MgHg3RhNi (C2/m, #12)
functional: r2SCAN
d_min(Ni–first shell): 2.631 angstrom
distance from Ni to its farthest first-shell neighbor: 2.908 angstrom